First-principles data

| crystal | space group | system | functional | remark | result |
|---|---|---|---|---|---|
| face-centered cubic platinum | - | substitutional niobium, 12.5% Nb substitution | PBEsol+DMFT | - | largest lasting magnetic moment of any d shell in the paramagnetic regime 0.109 μ_B; maximum instantaneous local moment of a d shell 1.713 μ_B |
| VRuCoGa(110) slab | F-43m, #216 | thickness t = 4.1 Å | PBEsol+DMFT | - | largest lasting magnetic moment of any d shell in the paramagnetic regime 0.236 μ_B; maximum instantaneous local moment of a d shell 1.858 μ_B; mass enhancement m*/m 1.355 |
| Nb2IrAl3 | P6_3/mmc, #194 | - | PBEsol+DMFT | - | largest lasting magnetic moment of any d shell in the paramagnetic regime 0.091 μ_B; maximum instantaneous local moment of a d shell 1.746 μ_B; mass enhancement m*/m 1.082 |
| L10 CoNi(110) slab | - | thickness t = 8.6 Å | PBEsol+DMFT | - | largest lasting magnetic moment of any d shell in the paramagnetic regime 1.685 μ_B; maximum instantaneous local moment of a d shell 1.895 μ_B |
| MnNi5Zn6 | Immm, #71 | - | PBEsol+DMFT | - | largest lasting magnetic moment of any d shell in the paramagnetic regime 3.080 μ_B; maximum instantaneous local moment of a d shell 3.286 μ_B |
| strontium iron niobate | Fm-3m, #225 | germanium dopant on an iron site, 1/4 substitution | PBEsol+DMFT | - | largest lasting magnetic moment of any d shell in the paramagnetic regime 4.675 μ_B; maximum instantaneous local moment of a d shell 4.706 μ_B |
| CaCu2O3 | Pmmn, #59 | rhodium dopant on a copper site, 25% Rh substitution | PBEsol+DMFT | - | largest lasting magnetic moment of any d shell in the paramagnetic regime 0.772 μ_B; maximum instantaneous local moment of a d shell 1.169 μ_B |
| TiPd6Ni | P4/mmm, #123 | - | PBEsol+DMFT | - | largest lasting magnetic moment of any d shell in the paramagnetic regime 0.651 μ_B; maximum instantaneous local moment of a d shell 1.569 μ_B |
| Ti5VAg8 | Cmmm, #65 | - | PBEsol+DMFT | not the ground state | largest lasting magnetic moment of any d shell in the paramagnetic regime 2.985 μ_B; maximum instantaneous local moment of a d shell 3.264 μ_B |
| WMoSSe3 | R3m, #160 | - | PBEsol+DMFT | - | largest lasting magnetic moment of any d shell in the paramagnetic regime 0.000 μ_B; maximum instantaneous local moment of a d shell 1.750 μ_B |
| Fe4Co4PtNi | P4mm | Mn substituting for Fe (site 1 of 4), 1 in 16 | PBEsol+DMFT | - | largest lasting magnetic moment of any d shell in the paramagnetic regime 3.403 μ_B; maximum instantaneous local moment of a d shell 3.599 μ_B |
| MgRh2Ni | I-4m2 | neutral Rh vacancy (site 2 of 2), 32-atom cell | PBEsol+DMFT | - | largest lasting magnetic moment of any d shell in the paramagnetic regime 0.226 μ_B; maximum instantaneous local moment of a d shell 1.191 μ_B |